Simulation summary

With r2SCAN+rVV10, we obtain for calcium-doped ZrO2 in the polar Pca2_1 phase, Ca on 3.12% of cation sites with compensating V_O on 1.56% of O sites (εxx = εyy = +2% referred to the polar phase's (111) plane, this phase's own lowest-energy orientation, one SQS realization, Zr31CaO63) an effective coordination number of Ca of 6.0, a mean bond length of Ca of 2.318 Å, an effective coordination number of Zr of 6.5, a mean bond length of Zr of 2.150 Å, an effective coordination number of O of 3.3 and a mean bond length of O of 2.153 Å.
With r2SCAN+rVV10, we obtain for calcium-doped Hf0.5Zr0.5O2 in the polar Pca2_1 phase, Ca on 3.12% of cation sites with compensating V_O on 1.56% of O sites ((111) thin film under +3% biaxial strain, one quasirandom Zr16Hf15CaO63 supercell) an effective coordination number of Ca of 5.9, a mean bond length of Ca of 2.327 Å, an effective coordination number of Hf of 6.5, a mean bond length of Hf of 2.137 Å, an effective coordination number of Zr of 6.4 and a mean bond length of Zr of 2.152 Å.
Calculations on Ca-substituted Pbca HfO2 (antipolar orthorhombic), Ca/(all cations) = 3.12%, compensating O vacancy site fraction = 1.56% (εxx = εyy = +1% referred to the polar phase's (111) plane, this phase's own lowest-energy orientation, one SQS realization, Hf31CaO63) with r2SCAN+rVV10 yield an effective coordination number of Ca of 6.1, a mean bond length of Ca of 2.317 Å, an effective coordination number of Hf of 6.7, a mean bond length of Hf of 2.138 Å, an effective coordination number of O of 3.4 and a mean bond length of O of 2.139 Å.